Si0.5Ge0.5(100)-2×1 with 1 ML of Cl (one on every dimer atom), surface Cl atom (bonded to Si of the adsorbate; 3.5 Å above the adsorbate-free surface's top heavy atom) beside reacted SiH2I2 (split into ClH2ISi (with Cl from the slab, with no bond to the surface) and I (on Ge)), coverage 0.82 × 10¹⁴ cm⁻²
functional: HSE06 ΔSCF on r²SCAN+rVV10 geometries
remark: its lab check passed, but had no case like this; one random arrangement of the alloy; other products may be lower
binding energy Eb of the chlorine 2p3/2 level with respect to the vacuum level of the surface without adsorbates (calibrated to one measured line): 205.22 eV